* the reaction CH3CH2I* → CH2CH2I* + H* on Ru(0001) precovered with 1.3 dmbd per nm², 1.59 nm² cell, dmbd: 2,3-dimethylbutadiene: rev-vdW-DF2 (remark: a reactant or product has no intact minimum; further bonds break past the saddle) C-H bond length in the transition state (breaking bond) 1.17 Å, ν<sub>imag</sub> of the transition state (magnitude, slab frozen) 79 1/cm, net Bader charge of the adsorbate at the transition state -0.09 e, zero-point vibrational energy correction to the forward reaction barrier -0.10 eV
* extra lanthanum atom in a low-density model of amorphous SiO<sub>2</sub>, charge +1, mean over cells: PBEsol on r²SCAN geometries (remark: not checked against measurements; the glass is a bond-switching model; a lower path may be missing; charge or spin leaves the guest in some cells) barrier to diffuse 10 Å from its lowest-energy site 2.67 eV
* substitutional fluorine impurity (F_O) in an amorphous oxide of Ga and Zn in the atomic ratio 1:1, at an O site originally bonded to Ga at 1.84 Å, Ga at 1.89 Å, Zn at 1.91 Å: DD-PBE0 (remark: a learned potential made the glass; not checked against measurements; one site in one model; includes a lasting rearrangement of the glass) Fermi level, counted upwards from the conduction band minimum, at which the ion takes two electrons and parts into a neutral O vacancy and a distant ion (charge +1) -0.44 eV
* S substituted on the Al site at the Al<sub>3</sub>Sc (L1₂) Σ3 (112)[1-10] symmetric tilt boundary, 1.22 solute atoms per nm²: PBEsol + Landauer transport (remark: the same calculation in r2SCAN missed its lab check on pure metals' clean boundaries; may not be converged) segregation-induced change in GB specific resistance 0.010 fΩ m², area-normalized resistance 1.75 fΩ m², mean electron reflection probability 49.7 %, ballistic Landauer conductance per unit area 0.2840 ×10¹⁵ S/m²
* IGZO (InGaZnO<sub>4</sub>) [P2/m], vacancy–Mg complex (V<sub>In</sub>–Mg<sub>Zn</sub>), with its cations ordered, on the In site with 6 O neighbours at a mean 2.19 Å, net spin 2 μB at charge -1 and 1 μB at charge -2: HSE (remark: the same atoms are lower as another defect; such values missed their lab check) 1D effective phonon energy ħΩ, charge -1, -1/-2 CCD 27 meV, relaxation energy in charge state -2, from the equilibrium geometry of charge state -1 1.20 eV, Huang–Rhys factor S for relaxation in charge state -2 from the geometry of charge state -1 32, 1D effective phonon energy ħΩ, charge -2, -1/-2 CCD 33 meV
* a single Ni adatom at a B step (with a triangular microfacet) of Pt(111): transition-state theory on PBEsol (remark: the same calculation in r2SCAN+rVV10 missed its lab check on barriers) intralayer hop rate per path on the terrace, 25 °C 1.8e+08 s⁻¹, intralayer hop rate per path on the terrace, 100 °C 1.3e+09 s⁻¹, intralayer hop rate per path on the terrace, 250 °C 1.2e+10 s⁻¹, intralayer hop rate per path on the terrace, 400 °C 4.1e+10 s⁻¹
* niobium disilicide (NbSi<sub>2</sub>) [P6<sub>2</sub>22], free-standing wire, 1.18 nm across and running along [2-1-10],, 36 atoms per repeat, as Nb12Si24: r²SCAN (remark: partly reconstructed from the ideal cut; magnetic here, unlike the bulk, perhaps spuriously; functionals differ widely on its moments; its moments gain little, and may vanish with more k-points) maximum magnetic moment per atomic site 0.23 μ_B, algebraically smallest magnetic moment on any atom (largest moment defined as positive) -0.07 μ_B, signed sum of atomic magnetic moments in the 36-atom cell 0.18 μ_B
* amorphous Ga-Zn oxide (Ga:Zn = 5:1), O atom (bonded to 3 Ga; 3.49 Å from the defect) at interstitial H (charge -1; as a hydroxyl; nearest metals Ga at 2.3 Å, Ga at 2.4 Å, Ga at 2.4 Å, Zn at 2.7 Å and Ga at 3.1 Å): HSE06 on r²SCAN geometries (remark: such values missed their lab check; a learned potential made the glass; metals trap two of the electrons; includes a lasting rearrangement of the glass) ¹⁷O QCC (C_Q) 5.56 MHz
* organosilicate glass (SiCOH) with one methyl group to three Si (modelled as Si30C10O55H30), reaction Si-CH3 + H2S → Si-SH + CH4 of one molecule with one Si-CH3 bond, at one 1.84 Å bond picked for a low transition state, with the attacked Si bonded to 3 O and 1 C, and the leaving C to 3 H and 1 Si at angles of 109°, 111° and 112° to the bond: r²SCAN on r²SCAN+rVV10 geometries (remark: barely checked against measurements; the glass is a bond-switching model; probably about 0.2 eV too low, to judge by coupled cluster on molecules) E(TS) − E(free molecule) − E(empty glass) 2.24 eV, E<sub>act</sub> with respect to the molecule's most favorable state next to the bond 2.45 eV
* a Ge vacancy near the interface of SiO2 on Si0.5Ge0.5(001) strained to Si, 6.4 Å into the Si0.5Ge0.5 from interface 1, at a site bonded to 2 Ge + 2 Si, Fermi level at the VBM of Si0.5Ge0.5, against Ge: r²SCAN (remark: one site in one model; the defect moves or rebonds away from this site; not checked against measurements) formation energy for a defect charge of -4 5.24 eV
* oxidation of the Si–Ge bond in the SiGe cluster model Si(GeH<sub>3</sub>)(SiH<sub>3</sub>)(OH)-GeH<sub>3</sub> by H<sub>2</sub>O<sub>2</sub> in aqueous solution, 3 further explicit waters, etchant at 1 mol/L, multistep oxidation: PBE0-D3(BJ)/SMD//B3LYP-D4 (remark: this method missed its lab check; in ωB97M-V/SMD it lies below a neighboring minimum, so is no barrier from that side) ΔG<sub>TS1</sub> referenced to the separate reactants (Si–O bond making and H transfer, T = 25 °C) 67.9 kJ mol⁻¹
* a-In–Ga–Zn–O with cation ratio In:Ga:Zn = 1:1:2, O atom (bonded to 1 Ga and 2 Zn; 2.88 Å from the defect) at an O vacancy holding two H (charge +2; as one H on metal and a hydroxyl; the missing O was bonded to 2 In and 2 Zn; nearest metals Zn at 1.9 Å, In at 2.2 Å, In at 2.5 Å, Zn at 2.6 Å and Ga at 3.3 Å): r²SCAN (remark: not checked against measurements; a learned potential made the glass; without the cell's charged background, about 0.2 eV higher per unit of positive charge; with the core hole its sign may differ) initial-state O 1s binding energy relative to the average for oxygen in the defect-free film -0.24 eV, initial-state O 1s core-level binding energy shift relative to the same atom in the defect-free structure 0.06 eV
* bare TiN(100), surface Ti atom (bonded to 5 N, and to In of the adsorbate; 0.1 Å below the adsorbate-free surface's top heavy atom; one of 2 alike) beside the adsorbed product of the step InMe2* → InMe* + Me* (earlier: InMe3 dissociates at its bond to Me), coverage 0.86 per nm²: r²SCAN ΔSCF on r²SCAN+rVV10 geometries (remark: its lab check passed, but had no case like this; the program warned about the relaxation's electronic state; its calibration, in a metal, may not carry over; the product may have lower forms) Ti 2p3/2 BE (vs. E<sub>F</sub>, one-point calibration to experiment) 454.71 eV
* reaction Ni(CH2CHCH2)(Cp)* → Ni(cyclo[CCHCHCHCH])(CH2CHCH2)* + H* on Ni/Si-terminated NiSi(010) (axes b < a < c): harmonic transition-state theory on RPBE//rev-vdW-DF2 (remark: an adsorbate's ring lies on the surface, and has nearly left its metal; the barrier may be far too high, as the path may not begin at the reactant's lowest pose) log₁₀(k_−1/s⁻¹), reverse step, per site with θ = 1 for each reacting adsorbate, T = 300 °C -0.1
* diffusion of the pair of substitutional P and a vacancy on Rh sites in bulk CsCl-type RhAl: RPBE (remark: not checked against measurements) E<sub>m</sub> 3.10 eV
* pristine α-Al<sub>2</sub>O<sub>3</sub>(0001), C atom (bonded to 2 H, N and C; one of 2 alike) of intact adsorbed HNEt2, coverage 0.73 per nm²: HSE06 ΔSCF on r²SCAN+rVV10 geometries (remark: not checked against measurements) core-level C 1s binding-energy shift (relative to C bonded to 2 H, N and C in gaseous HNEt2) 0.32 eV
* bare θ-TaN(0001), ending in Ta, ordered monolayer of the thiol C4H10S (R-SH → RS* + ½ H2, R = butyl), 3.84 molecules per nm², 2 per cell: optB88-vdW on rev-vdW-DF2 geometries (remark: not checked against measurements; noisy by about 0.05 eV) bare-surface work function Φ<sub>0</sub> 5.26 eV
* inward diffusion of N at the Sc-terminated ScSi(010) surface, axes c < a < b, the most weakly bound atom of an adsorbed layer of 5.2 N atoms/nm² (3 per cell), with the others left on the surface, from its most stable site up to 2.15 Å deep to that 2.15 to 4.3 Å deep: RPBE on rescaled rev-vdW-DF2 geometries (remark: not checked against measurements; not the effective barrier, as the route passes a lower minimum that would trap the atom) E<sub>TS</sub> − E<sub>IS</sub> without zero-point energy 0.61 eV
* hydroxylated monoclinic ZrO2(-111), with 2.3 terminal OH, 2.3 bridging OH and 2.3 H2O per nm², etch step HBr(g) → Br (on 1 Zr) + H (on 1 O) (HBr splitting its H-Br bond, starting over Zr and O), 1.33 nm² cell: r²SCAN+rVV10 E<sub>HOMO</sub> − E<sub>vac</sub> of the slab before reaction -6.65 eV, LUMO level of the slab before the etch step (E<sub>vac</sub> = 0) -2.17 eV, difference in outward supercell dipole between the transition state and the starting surface (TS minus surface) 0.04 e Å
* a 3-atom Mg cluster on bare TiC(100), lowest form found, unreacted with the surface: RPBE (remark: the same calculation in r2SCAN+rVV10 missed its lab check) per-atom dissociation energy of the supported cluster into isolated adatoms 0.47 eV, energy to remove one atom from the cluster as an isolated adatom 0.76 eV, E<sub>form</sub> per atom (vs. bulk metal) 0.40 eV, E<sub>b</sub> = (E<sub>slab</sub> + n E<sub>atom</sub> − E<sub>cluster</sub>/slab)/n 0.93 eV
* Si monovacancy near the interface between Si<sub>2</sub>N<sub>2</sub>O and Si(001), 5.0 Å into the Si from interface 2, at a site bonded to 4 Si: TASK (remark: one site in one model; a nearby site is lower; a lower state of another sort isn't counted; the same calculation in HSE06 missed its lab check) Fermi energy relative to the Si VBM at which charge states 0 and -1 are equally stable 0.80 eV
* titanium disilicide (TiSi<sub>2</sub>) [Cmcm], interstitial N (N<sub>i</sub>) diffusion, at the highest saddle for diffusion in three dimensions, N next to 2 Si: r²SCAN minimum N-Si distance 1.67 Å, shortest distance from N to any Si site of the undistorted host lattice 1.30 Å, site-to-site distance d for the N jump 0.92 Å
* Al(100) without adsorbates, one impact of a neutral 25 eV Ar atom, incident along the normal, aimed at a point 0.1 Å from the highest Al atom, on a line that passes 0.10 Å from Al at the top and 1.90 Å from Al 2.1 Å below the top, slab at 0 K, depths below the host's highest atom, negative above it: r²SCAN molecular dynamics (remark: one trajectory, not a mean) kinetic energy of the impinging particle at a simulation time of 63.2 fs 0.19 eV, kinetic energy of the impinging particle at a simulation time of 105.3 fs 0.01 eV, kinetic energy of the impinging particle at a simulation time of 147.7 fs 0.22 eV, kinetic energy of the impinging particle at a simulation time of 190.6 fs 0.75 eV, kinetic energy of the impinging particle at a simulation time of 245.1 fs 1.45 eV, kinetic energy of the impinging particle at a simulation time of 268.5 fs 1.51 eV
* germanium (Ge), substitutional Mg impurity, at the measured lattice, charge -1, spin 1/2, about Cs symmetry, nucleus: Ge with 4 Ge at 2.44 to 2.46 Å, 6.32 Å from the atom with the most spin, mean of 2 alike: DD-PBE0 on HSE06 geometries (remark: not fully relaxed; probably depends on the cell's size; sensitive to the k-mesh) spin density integrated over the atom's Voronoi cell 0.020 electrons